According to PET-MAD-S 1.6 (machine-learned potential), In2SnN (P63/mmc, hexagonal) has an enthalpy of formation of 0.2 eV atom⁻¹.